A nitrogen atom occupying a carbon lattice site (N_{C}) (next to 6 Hf) in AlNbHfC [No. 164] (1 in every 8 substituted) was studied in r²SCAN (remark: doubtful), where its substitution energy equals -1.87 eV.

A hafnium atom occupying a tantalum lattice site (Hf_{Ta}) in NbTaLi2O6 [No. 146] (1 in every 4 substituted) was studied in GGA-PBE (remark: doubtful), where its substitution energy equals 1.04 eV.

Within PET-MAD-S 1.6 (machine-learned potential), an arsenic atom occupying a sulfur lattice site (As_{S}) in ReHfS2Se2 [No. 187] (1 in every 8 substituted) (remark: doubtful: it includes the strain energy of another functional's geometry) is found to have a substitution energy of 0.39 eV.

A tin atom occupying an indium lattice site (Sn_{In}) in InBSb2 [No. 115] (1 in every 8 substituted) was studied in r²SCAN, where its substitution energy equals 0.84 eV.

Within r2SCAN+rVV10, an iodine atom occupying a sulfur lattice site (I_{S}) in orthorhombic germanium monosulfide (1 in every 16 substituted) is found to have a substitution energy of 1.52 eV.

Within PBE+D3(BJ), a sulfur atom occupying a selenium lattice site (S_{Se}) (site 2 of 3) in ZrHf2Se6 [No. 164] (1 in every 24 substituted) is found to have a substitution energy of -0.51 eV.

A phosphorus atom occupying a nitrogen lattice site (P_{N}) in tungsten mononitride [No. 186] (1 in every 18 substituted) was studied in r²SCAN, where its substitution energy equals -0.22 eV.

Within vdW-DF-C09, a germanium atom occupying a silicon lattice site (Ge_{Si}) in beta-yttrium pyrosilicate [No. 12] (1 in every 6 substituted) (remark: doubtful: it includes the strain energy of another functional's geometry) is found to have a substitution energy of 3.86 eV.

Within PBE+D3(BJ), a lead atom occupying a gallium lattice site (Pb_{Ga}) in ordered In0.5Ga0.5P [No. 31] (1-in-8 doping, with -2.25% equibiaxial strain parallel to (001)) (remark: doubtful: it includes the strain energy of another functional's geometry) is found to have a substitution energy of 2.28 eV.

Within MACE-MPA-0 (machine-learned potential), a germanium atom occupying a tin lattice site (Ge_{Sn}) (next to 7 La and 2 Sn) in Sn4La3 [No. 11] (1 in every 16 substituted) is found to have a substitution energy of -0.02 eV.

A niobium atom occupying a titanium lattice site (Nb_{Ti}) in titanium aluminide [No. 12] (1 in every 18 substituted) was studied in r2SCAN+rVV10 (remark: doubtful: it includes the strain energy of another functional's geometry), where its substitution energy equals 0.36 eV.

Within GGA-PBE, In substituting for Cd in defect chalcopyrite CdAl2Te4 [I-4] (1 in 5) is found to have a substitution energy of 0.85 eV.

Within r²SCAN, Ag substituting for Ni (site 2 of 3) in Ni3PtSi4 [Pm] (1 in 12) is found to have a substitution energy of 2.68 eV.

Within r²SCAN, Pd substituting for Co in fluorite-type CoSi2 [Fm-3m] (1 in 8) (remark: doubtful: it includes the strain energy of another functional's geometry) is found to have a substitution energy of 0.60 eV.

Within LDA, an oxygen atom occupying a phosphorus lattice site (O_{P}) (site 1 of 4) in SnCu4P10 [No. 160] (1 in every 20 substituted) (remark: doubtful: it includes the strain energy of another functional's geometry) is found to have a substitution energy of -0.66 eV.

A gold atom occupying a rhodium lattice site (Au_{Rh}) in CuAl2-type RhZr2 (1 in every 8 substituted) was studied in AM05 (remark: doubtful: it includes the strain energy of another functional's geometry), where its substitution energy equals 0.37 eV.

A tellurium atom occupying a selenium lattice site (Te_{Se}) (site 3 of 4) in Mo3NbSe8 [No. 25] (1 in every 16 substituted) was studied in rev-vdW-DF2, where its substitution energy equals 0.59 eV.

Within PET-MAD-S 1.6 (machine-learned potential), B substituting for Al (site 1 of 4) in TaTiAl8 [P2/m] (1 in 32) is found to have a substitution energy of 1.51 eV.

A boron atom occupying a silicon lattice site (B_{Si}) (site 2 of 5) in Ge7Si5 [No. 156] (1 in every 15 substituted) was studied in GGA-PBE, where its substitution energy equals 0.85 eV.

B substituting for C (site 1 of 2) in Si3CGe2 [Cm] (1 in 6) was studied in r²SCAN, where its substitution energy equals -0.91 eV.

An oxygen atom occupying a nitrogen lattice site (O_{N}) (site 2 of 4) in Si2GeN4 [No. 11] (1 in every 16 substituted) was studied in GGA-PBEsol, where its substitution energy equals 0.01 eV.

An indium atom occupying a magnesium lattice site (In_{Mg}) in GaNi2Mg [No. 225] (1 in every 8 substituted) was studied in GGA-PBEsol, where its substitution energy equals 0.39 eV.

Within optB88-vdW, a tin atom occupying a molybdenum lattice site (Sn_{Mo}) (site 2 of 2) in MoWTe2SSe [No. 1] (1 in every 4 substituted) (remark: doubtful: it includes the strain energy of another functional's geometry) is found to have a substitution energy of 3.63 eV.

A bismuth atom occupying a tellurium lattice site (Bi_{Te}) (next to 3 V) in VWS2Te2 [No. 156] (1 in every 8 substituted) was studied in LDA (remark: doubtful: it includes the strain energy of another functional's geometry), where its substitution energy equals 0.90 eV.